DFT results

Crystal  Space group  System  Functional  Remark  Work function (mean of the top and bottom faces) [eV]
ruthenium (Ru)  P6$_{3}$/mmc, No. 194  suspended (0001)-oriented film, 1.71 nm in thickness,, slab of 8 atomic layers, ordered F adlayer (7.9 atoms/nm²) on the top surface  r²SCAN  this method missed its lab check on elements' work functions  5.70